DFT (r2SCAN) gives AgInTeS (space group I212121) a rigidity modulus of 14 GPa and an elastic modulus (E) of 38 GPa.
DFT (r2SCAN) gives monoclinic K3GdI6 (space group P2_1/c) a rigidity modulus of 4 GPa and an elastic modulus (E) of 11 GPa.
DFT (r2SCAN) predicts that CoSO4 (space group Cmcm) has a rigidity modulus of 44 GPa and an elastic modulus (E) of 112 GPa.
DFT (r2SCAN) gives MnGaAl (space group Amm2) a rigidity modulus of 66 GPa and an elastic modulus (E) of 160 GPa.
DFT (r2SCAN) gives Re3Os13 (space group Amm2) a rigidity modulus of 248 GPa and an elastic modulus (E) of 620 GPa.
r2SCAN+rVV10 predicts that monoclinic divanadium pentoxide (space group C2/m) has a rigidity modulus of 40 GPa and an elastic modulus (E) of 102 GPa.
DFT-PBEsol gives hexagonal Hf5GaSn3 (space group P6_3/mcm) a rigidity modulus of 78 GPa and an elastic modulus (E) of 195 GPa.
DFT (r2SCAN) predicts that Ba3InRu2O9 (space group P63/mmc) has a rigidity modulus of 60 GPa and an elastic modulus (E) of 156 GPa.
DFT (r2SCAN) predicts that tetragonal Y2CoAl8 (space group P4/mmm) has a rigidity modulus of 75 GPa and an elastic modulus (E) of 178 GPa.
r2SCAN+U predicts that orthorhombic Fe4O5 (space group Cmcm) has a rigidity modulus of 65 GPa and an elastic modulus (E) of 176 GPa.
DFT-PBEsol predicts that orthorhombic MoCoSi (space group Pnma) has a rigidity modulus of 123 GPa and an elastic modulus (E) of 319 GPa.
r2SCAN+D4 predicts that orthorhombic AuSbSe (space group Pca2_1) has a rigidity modulus of 15 GPa and an elastic modulus (E) of 40 GPa.
DFT (r2SCAN) predicts that orthorhombic SmPd2Ge (space group Pnma) has a rigidity modulus of 40 GPa and an elastic modulus (E) of 109 GPa.
r2SCAN+rVV10 gives SrSeO4 (space group I41/a) a rigidity modulus of 38 GPa and an elastic modulus (E) of 98 GPa.
DFT (r2SCAN) gives Ge2Te3 (space group P-31m) a rigidity modulus of 11 GPa and an elastic modulus (E) of 27 GPa.
DFT (r2SCAN) gives monoclinic La2Fe2Si2N (space group C2/m) a rigidity modulus of 50 GPa and an elastic modulus (E) of 126 GPa.
DFT (r2SCAN) predicts that KInW2O8 (space group P-3m1) has a rigidity modulus of 18 GPa and an elastic modulus (E) of 47 GPa.
r2SCAN+rVV10 gives SrSCl (space group Cmce) a rigidity modulus of 20 GPa and an elastic modulus (E) of 52 GPa.
r2SCAN+U gives trigonal Li2CoO2F (space group P-3m1) a rigidity modulus of 90 GPa and an elastic modulus (E) of 220 GPa.
DFT (r2SCAN) predicts that A15 V3Ir (space group Pm-3n) has a rigidity modulus of 135 GPa and an elastic modulus (E) of 344 GPa.
DFT (r2SCAN) gives orthorhombic Ag2CdIn (space group Pmm2) a rigidity modulus of 27 GPa and an elastic modulus (E) of 74 GPa.
DFT (r2SCAN) predicts that Al2GeTe (space group I-42d) has a rigidity modulus of 33 GPa and an elastic modulus (E) of 82 GPa.
DFT (r2SCAN) predicts that tetragonal Dy3Al4 (space group P-4m2) has a rigidity modulus of 35 GPa and an elastic modulus (E) of 90 GPa.
DFT (r2SCAN) predicts that tetragonal BaCu4As3 (space group P4/mmm) has a rigidity modulus of 27 GPa and an elastic modulus (E) of 72 GPa.
DFT (r2SCAN) gives triclinic PtSi3P2 (space group P1) a rigidity modulus of 91 GPa and an elastic modulus (E) of 223 GPa.
DFT (r2SCAN) gives monoclinic HfGe2O6 (space group C2/c) a rigidity modulus of 49 GPa and an elastic modulus (E) of 125 GPa.
DFT (r2SCAN) predicts that rhombohedral GdCuO2 (space group R-3m) has a rigidity modulus of 33 GPa and an elastic modulus (E) of 90 GPa.
r2SCAN+rVV10 predicts that triclinic TlSeS2 (space group P1) has a rigidity modulus of 5 GPa and an elastic modulus (E) of 14 GPa.
r2SCAN+rVV10 gives Ca4Al6O12S (space group I-43m) a rigidity modulus of 30 GPa and an elastic modulus (E) of 82 GPa.
DFT (r2SCAN) predicts that orthorhombic dicobalt germanide (space group Pnma) has a rigidity modulus of 86 GPa and an elastic modulus (E) of 226 GPa.
DFT (r2SCAN) gives tetragonal MgZn4Se5 (space group I-4) a rigidity modulus of 27 GPa and an elastic modulus (E) of 70 GPa.
DFT-PBEsol predicts that rhombohedral Ti3N2 (space group R-3c) has a rigidity modulus of 148 GPa and an elastic modulus (E) of 370 GPa.